Computed values

Compound; Case; Theory; Remark; Result
interstitial H in non-crystalline Ga-Zn oxide of metal ratio Ga:Zn = 1:2; 156-atom supercell, sample 5; DD-PBE0; "a learned potential made the glass; not checked against measurements"; "thermodynamic transition level (+1/-1) below EC (most favorable site per charge state, only hydride configurations at q = -1) 0.35 eV; defect level +1/-1 below EC (positive = below the CBM), with each charge state at its minimum-energy site 0.44 eV"
nitrogen incorporated in place of oxygen in an amorphous In-Ga-O network (In-to-Ga ratio of 2 to 1); at the oxygen site bound to gallium at 1.85 and 1.87 Å and to indium at 2.30 Å before defect formation; HSE06 (relaxed in HSE06); "a learned potential made the glass; not checked against measurements, and a related check on crystals missed; the RPA puts such levels lower in energy; one site in one model; may include the glass's own relaxation; the glass itself moved as HSE06 relaxed it"; transition level ε(+1/−1) measured down from the CBM 0.49 eV
oxygen interstitial (O_i) in amorphous InGaZnO4; at a site where it rests at charge 0 as a peroxide ion, with O bonded to Ga at 1.95 Å, In at 2.29 Å, and O bonded to Ga at 1.90 Å, Zn at 1.97 Å; r2SCAN; "a learned potential made the glass; not checked against measurements, and a related check on crystals missed; a single hole may be bound too weakly; one site in one model"; "transition level ε(0/−1) measured down from the CBM 0.32 eV; transition level ε(−1/−2) measured down from the CBM 0.96 eV; transition level ε(0/−1) measured from the VBM 1.07 eV; transition level ε(−1/−2) measured from the VBM 0.43 eV"
substitutional F at the O site in a-InGaZnO with In:Ga:Zn = 1:2:1; O site coordinated by one Ga (1.88 Å), two Zn (2.03, 2.12 Å) and one In (2.32 Å) in the pristine host; HISS; "a learned potential made the glass; not checked against measurements; one site in one model; includes a lasting rearrangement of the glass"; transition level ε(+1/−1) measured down from the CBM -0.20 eV
interstitial H in non-crystalline Ga-Zn oxide of metal ratio Ga:Zn = 5:1; 174-atom supercell, sample 4; HSE06; "a learned potential made the glass; not checked against measurements; the RPA puts such levels lower in energy"; "thermodynamic transition level (+1/-1) below EC (most favorable site per charge state, only hydride configurations at q = -1) -0.36 eV; defect level +1/-1 below EC (positive = below the CBM), with each charge state at its minimum-energy site -0.32 eV"
nitrogen incorporated in place of oxygen in an amorphous In-Zn-O network (In-to-Zn ratio of 2 to 1); in place of an O atom that was bonded to two Zn (1.94, 2.03 Å) and two In (2.19, 2.20 Å); HSE06 (relaxed in HSE06); "a learned potential made the glass; not checked against measurements, and a related check on crystals missed; the RPA puts such levels lower in energy; one site in one model; the glass itself moved as HSE06 relaxed it"; transition level ε(+1/−1) measured down from the CBM 0.51 eV
an interstitial O2 molecule in amorphous In-Ga-Zn oxide (In:Ga:Zn = 3:1:2); at a site beside a void where it rests at charge 0 as a triplet O2 molecule, with O bonded to no metal, and O bonded to no metal; DD-PBE0; "a learned potential made the glass; not checked against measurements, and a related check on crystals missed; one site in one model; includes a lasting rearrangement of the glass"; "transition level ε(0/−2) measured down from the CBM 0.58 eV; transition level ε(−1/−2) measured down from the CBM 0.89 eV"
oxygen vacancy in amorphous In–Ga–Zn–O (In:Ga:Zn = 1:1:2); 162-atom supercell, sample 2; HISS; "a learned potential made the glass; not checked against measurements"; defect level +2/0 below EC (positive = below the CBM), with each charge state at its minimum-energy site 0.21 eV
nitrogen incorporated in place of oxygen in an amorphous Ga-Zn-O network (Ga-to-Zn ratio of 1 to 5); O site originally coordinated by Ga (1.82 Å) and three Zn (1.96, 2.02 and 2.38 Å); HISS; "a learned potential made the glass; not checked against measurements, and a related check on crystals missed; a single hole may be bound too weakly; one site in one model"; "transition level ε(+1/0) measured down from the CBM 1.94 eV; transition level ε(0/−1) measured down from the CBM 1.23 eV; transition level ε(+1/0) measured from the VBM 1.43 eV; transition level ε(0/−1) measured from the VBM 2.14 eV"
nitrogen incorporated in place of oxygen in an amorphous In-Zn-O network (In-to-Zn ratio of 1 to 3); in place of an O atom that was bonded to two Zn (1.99, 2.02 Å) and two In (2.13, 2.30 Å); HSE06; "a learned potential made the glass; not checked against measurements, and a related check on crystals missed; a single hole may be bound too weakly; one site in one model"; "transition level ε(+1/0) measured down from the CBM 1.13 eV; transition level ε(0/−1) measured down from the CBM 1.17 eV; transition level ε(+1/0) measured from the VBM 1.01 eV; transition level ε(0/−1) measured from the VBM 0.97 eV"
chlorine incorporated in place of oxygen in an amorphous Ga-Zn-O network (Ga-to-Zn ratio of 2 to 1); at the oxygen site bound to gallium at 1.84 and 1.88 Å and to zinc at 1.96 Å before defect formation; r2SCAN; "a learned potential made the glass; not checked against measurements; one site in one model; includes a lasting rearrangement of the glass"; transition level ε(+1/−1) measured down from the CBM -0.52 eV
self-trapped-hole peroxide state (q = +2) in a-In-Ga-Zn-O with In:Ga:Zn = 1:3:6; location: within a few Å of O (VBM site), original bonds: Zn 1.95 Å, Zn 1.96 Å, Zn 2.04 Å, Zn 2.06 Å; HSE06; "a learned potential made the glass; not checked against measurements, and a related check on crystals missed; one site in one model"; "transition level ε(+2/0) measured down from the CBM 2.17 eV; transition level ε(+2/0) measured from the VBM 0.45 eV"